First-principles data

Compound & Space group & Method & Mean bond length at the Mo site for 8-fold coordination [Å] \\
\hline
orthorhombic intermetallic Ta$_{4}$MoW & Cmmm, no. 65 & r2SCAN meta-GGA & 2.788 \\